DFT results

Formula	Space group	Theory	Remark	Heat of formation [eV/atom]
Fe4PdNi5	Pmmm	HSE	doubtful: it includes the strain energy of another functional's geometry	-0.16
Ru₆Al₅P	Immm	r²SCAN+D3(BJ)-ATM	doubtful: it includes the strain energy of another functional's geometry	-0.73